DFT results

Calculations on trigonal NiAuSn2 (P-3m1, trigonal) with r²SCAN yield a volume of 19.5 Å³/atom.

Calculations on tetragonal InBi (P4/nmm, tetragonal) with DFT-LDA yield an energy of formation of -0.01 eV/atom.